Computed values

1. rutile SnO2, In interstitial, at the global minimum of its migration energy profile: r²SCAN (remark: a rival form or path lies close; not checked against measurements) defect relaxation volume in charge state +3 at EF = E_VBM 17.3 Å³, Ω_rel for q = +3 with EF at the conduction-band minimum 43.0 Å³